HSE06 (relaxed in HSE06) gives oxygen vacancy in low-density amorphous InGaZnO4 (4.75 g/cm³) (E_F at CBM, ½O2 as reference state, 168-atom structure no. 5) (remark: a learned potential made the glass; not checked against measurements) a formation energy at the most stable site (charge +2) of 3.14 eV and a formation energy at the most stable site (charge 0) of 2.58 eV.